Computed values

Compound	Case	Theory	Remark	Result
a-SiO2 with a surface OH coverage of 4.1 per nm²	reaction O-H* + Hf(OiPr)4 → O-Hf(OiPr)3* + iPrOH (Hf(OiPr)4 = tetraisopropoxohafnium), 1.45 nm² surface unit cell, gas-phase pressure of 10 Pa	transition-state theory on r²SCAN+rVV10	not checked against measurements; one patch of a glass that a learned potential made; the slab has a lower form	activation energy from the local Arrhenius slope for gaseous product desorption at 250 °C 0.85 eV; log10 of the frequency factor for desorption of the gaseous product in s⁻¹ at 250 °C 17.6; log10 k_des (k_des in s⁻¹) for the gaseous product at 250 °C 9.4
OH-covered m-HfO2(-111) (terminal hydroxyls: 2.3 nm⁻², bridging hydroxyls: 2.3 nm⁻²)	reaction O-H* + HfCl4 → O-HfCl3* + HCl, 1.31 nm² surface unit cell, gas-phase pressure of 10 Pa	transition-state theory on ωB97M-V//r²SCAN+rVV10	not checked against measurements; with estimated vibrations	activation energy from the local Arrhenius slope for gaseous product desorption at 250 °C 0.59 eV; log10 k_des (k_des in s⁻¹) for the gaseous product at 250 °C 10.7
amorphous Al2O3 with 7.2 OH per nm²	reaction C2H5S* + H2 → EtSH + H* at a full inhibitor layer of ethanethiol (bound by EtSH + OH* → C2H5S* + H2O; 4.5 per nm²), 1.11 nm² cell, gas at 10 Pa	transition-state theory on ωB97M-V//r²SCAN+rVV10	r2SCAN+rVV10 missed its lab check on layers' densities and losses; one patch of a glass that a learned potential made; the slab has a lower form	activation energy from the local Arrhenius slope for gaseous product desorption at 250 °C 0.65 eV; log10 k_des (k_des in s⁻¹) for the gaseous product at 250 °C 10.4
a-Si3N4 with 4.3 NH2/nm² and 4.3 NH/nm²	reaction N-H* + SiH3Me → N-SiH2Me* + H2 (SiH3Me = methylsilane), 1.16 nm² surface unit cell, gas-phase pressure of 10 Pa	transition-state theory on HSE06-D3(BJ)//r²SCAN+rVV10	not checked against measurements; its edge-sharing tetrahedra may be unusually reactive; one patch of a glass that a learned potential made; the slab has a lower form	activation energy from the local Arrhenius slope for gaseous product desorption at 250 °C 0.02 eV; log10 k_des (k_des in s⁻¹) for the gaseous product at 250 °C 12.5
hydroxylated monoclinic ZrO2(-111), with 4.5 bridging OH per nm²	reaction O-H* + RuCpEt(CO)2 → O-RuEt(CO)2* + CpH (RuCpEt(CO)2 = dicarbonyl(cyclopentadienyl)(ethyl)ruthenium), 1.33 nm² cell, gas at 10 Pa	transition-state theory on HSE06-D3(BJ)//r²SCAN+rVV10	not checked against measurements	activation energy from the local Arrhenius slope for gaseous product desorption at 250 °C 0.90 eV; log10 k_des (k_des in s⁻¹) for the gaseous product at 250 °C 8.9
a-TiO2 with a surface OH coverage of 4.1 per nm²	reaction O-H* + Hf(NMe2)4 → O-Hf(NMe2)3* + HNMe2 (Hf(NMe2)4 = tetrakis(dimethylamido)hafnium) at a full inhibitor layer of pyridine (bound by pyridine + H* → C5H6N*; 1.4 per nm²), 1.46 nm² surface unit cell, gas-phase pressure of 10 Pa	transition-state theory on optB88-vdW//r²SCAN+rVV10	not checked against measurements; includes a rearrangement of the surface; one patch of a glass that a learned potential made; the reference layer relaxed to a lower form; with estimated vibrations	activation energy from the local Arrhenius slope for gaseous product desorption at 250 °C 0.70 eV; log10 k_des (k_des in s⁻¹) for the gaseous product at 250 °C 11.3
Cu2O(100) with 5.6 bridging OH per nm² (a model of copper's native oxide)	reaction Ru(chd)(CO)3 → Ru(chd)(CO)2* + CO (Ru(chd)(CO)3 = tricarbonyl(1,3-cyclohexadiene)ruthenium), 1.43 nm² cell, gas at 10 Pa	transition-state theory on rev-vdW-DF2//r²SCAN+rVV10	not checked against measurements	activation energy from the local Arrhenius slope for gaseous product desorption at 250 °C 0.52 eV; log10 k_des (k_des in s⁻¹) for the gaseous product at 250 °C 11.3
amorphous Ta2O5 with 4.7 OH per nm²	reaction O-H* + Hf(MeCp)2Me2 → O-Hf(MeCp)2Me* + CH4 (Hf(MeCp)2Me2 = dimethylbis(methylcyclopentadienyl)hafnium), 1.27 nm² cell, gas at 10 Pa	transition-state theory on optB88-vdW//r²SCAN+rVV10	not checked against measurements; one patch of a glass that a learned potential made; the slab has a lower form	activation energy from the local Arrhenius slope for gaseous product desorption at 250 °C 0.21 eV; log10 k_des (k_des in s⁻¹) for the gaseous product at 250 °C 11.2